Q: What does transition-state theory on PBEsol with r2SCAN+rVV10's prefactor give for one H adatom on adsorbate-free anatase TiO2(101) (remark: the same calculation in r2SCAN+rVV10 missed its lab check on barriers)?
A: The rate per path of hopping in the easiest direction (25 °C) is 270000 s⁻¹, the rate per path of hopping in the easiest direction (100 °C) is 9e+06 s⁻¹, the rate per path of hopping in the easiest direction (250 °C) is 5e+08 s⁻¹ and the rate per path of hopping in the easiest direction (400 °C) is 4.7e+09 s⁻¹.

Q: What does detailed balance with unit sticking on rev-vdW-DF2 give for SiH4 adsorbed on the TiSi2 (131) facet terminated by silicon and titanium (C54 structure, a axis shortest, c axis longest) (remark: this method missed its lab check on binding energies; some starts fell apart, so it may be short-lived)?
A: The log10 of the desorption rate constant in s⁻¹ (200 °C) is 4.5, the log10 of the desorption rate constant in s⁻¹ (300 °C) is 6.4 and the log10 of the desorption rate constant in s⁻¹ (400 °C) is 7.8.

Q: What does DD-r2SCAN give for an antimony–nitrogen defect pair (Sb_Si–N_i) in c-Si (in its lowest form at each charge)?
A: The relaxation volume (charge +1, Fermi level at the valence band top) is 17.3 Å³, the relaxation volume (charge +1, Fermi level at the conduction band bottom) is 14.6 Å³, the slope of the formation energy with tensile biaxial strain in the (001) plane (charge +1, Fermi level at the valence band top, minimum over orientations) is -217 meV/%, the slope of the formation energy with tensile biaxial strain in the (001) plane (charge +1, Fermi level at the valence band top, maximum over orientations) is 29 meV/%, the slope of the formation energy with tensile strain under uniaxial stress along [110] (charge +1, Fermi level at the valence band top, minimum over orientations) is -109 meV/% and the slope of the formation energy with tensile strain under uniaxial stress along [110] (charge +1, Fermi level at the valence band top, maximum over orientations) is 70 meV/%.

Task: estimate the LDA on rescaled PBEsol geometries result for the step along [010] on the (100) surface of W in Im-3m (unreconstructed, one layer high, from the vicinal (901) surface with terraces 14.2 Å wide) (remark: the same calculation in r2SCAN+rVV10 missed its lab check; not converged with the slab's thickness or the k-mesh; the unreconstructed terrace may be unstable against steps).
Answer: step formation energy per period -46 meV and step formation energy per length -14.5 meV/Å